{"formula": "Ba3SeO6", "sg": "R-3", "xc": "r²SCANh", "computed band gap [eV]": 4.56}
{"formula": "Mg2HfN2", "sg": "P-3m1", "xc": "Eliashberg theory (on r²SCAN's linear response, with PBEsol's spin-orbit correction)", "electronic heat capacity coefficient calculated with r2SCAN, after any correction for spin-orbit interaction [mJ/(mol K²)]": 2.51, "anisotropic Eliashberg Tc (r2SCAN, with any spin-orbit correction) [K]": 0.0, "electron-phonon interaction constant λ": 0.25, "isotropic Eliashberg Tc [K]": 0.0, "r2SCAN λ⟨ω²⟩ with spin-orbit correction where applied [meV²]": 557, "Allen-Dynes logarithmic average frequency ωln (r2SCAN, any SOC correction included) [meV]": 37.2}
{"formula": "Rb4HfS4", "sg": "I-42m", "case": "(101) surface", "xc": "r²SCAN+rVV10", "remark": "may be polar", "surface formation energy [J m-2]": 0.30}
{"formula": "RbNa2CrO4", "sg": "I-42m, no. 121", "xc": "r²SCAN+U", "highest longitudinal piezoelectric charge constant [pC/N]": 9.3, "e33,max [C m⁻²]": 0.35, "maximum effective transverse piezoelectric coefficient e31,f [C m⁻²]": 0.64, "piezoelectric d coefficient for hydrostatic loading [pC/N]": 0.0, "maximum shear piezoelectric coefficient [pC/N]": 30.8}
{"formula": "CaBiTaO5", "sg": "P21, no. 4", "xc": "r²SCANh", "ε∞": 4.50, "lowest optical phonon frequency at Γ [cm⁻¹]": 53, "highest zone-centre vibrational frequency including the LO shift [cm⁻¹]": 864}
{"formula": "La2Cu2Al", "sg": "Immm, no. 71", "case": "(112) surface", "xc": "r2SCAN meta-GGA", "surface formation energy [J m-2]": 0.95}
{"formula": "Ag2GeS3", "sg": "P21/c", "xc": "r2SCAN meta-GGA", "elastic shear modulus [GPa]": 13, "E [GPa]": 35}
{"formula": "GdAg2In", "sg": "Fm-3m, no. 225", "xc": "r2SCAN meta-GGA", "formation enthalpy [eV per atom]": -0.38}